Calculated properties

We ran r2SCAN on the tetrapalladium sulfide (100) surface in P4̄2₁c (10.1 Å film) (remark: doubtful: it includes the strain energy of another functional's geometry) and found that its γ_surf is 1.5 J m⁻².